Computed values

Calculations on an In atom (in C2H6InO; bonded to O and C, and to 2 O of the surface) of the adsorbed product of the step O-InMe2* + H2O2 → O-InMe(OMe)* + H2O (earlier: InMe3 binds at O-H and loses Me as CH4) on hydroxylated (111)-oriented slab of bixbyite In₂O₃ with 3.4 bridged OH groups per nm² (0.56 nm⁻² coverage) with r2SCAN ΔSCF on r2SCAN+rVV10 geometries (remark: not checked against measurements; the product may have lower forms) yield an indium 3d5/2 core-electron binding energy relative to that of In bonded to 3 C in an isolated In(CH₃)₃ molecule of -1.28 eV, an initial-state part of the In 3d5/2 binding-energy shift relative to In bonded to 3 C in gaseous InMe3 of -0.28 eV and a final-state term of the In 3d5/2 CLS (total minus initial-state part) relative to In bonded to 3 C in gaseous InMe3 of -1.00 eV.
With HSE06 ΔSCF on r2SCAN+rVV10 geometries, we obtain for an In atom (bonded to 2 C, and to F of the surface) of intact adsorbed InMe3 on monoclinic HfO₂ (1̄11) surface after fluorination (18.3 × 10¹⁴ F atoms/cm²) (0.76 nm⁻² coverage) (remark: not checked against measurements; the surface is metastable, as it has a lower form; partly dissociated, with a bond stretched by over 18%; at best metastable, as a reacted form is lower; a bond of the surface opens) an indium 3d5/2 core-electron binding energy relative to that of In bonded to 3 C in an isolated In(CH₃)₃ molecule of 1.78 eV.